First-principles data

## gas-phase dissociative ionization e⁻ + SbMe2(NiPr2) → SbMe(NiPr2) + CH3⁺ + 2 e⁻
B2GP-PLYP-D3(BJ)//ωB97X-D3(BJ) results
remark: not checked against measurements
thermochemical threshold energy at 0 K: 12.17 eV

## the gas-phase dissociative electron attachment e⁻ + WCl5(OtBu) → WCl5⁻ + OtBu
PBE0-D3(BJ)//ωB97X-D3(BJ) results
remark: not checked against measurements
thermochemical threshold energy at 0 K: -0.36 eV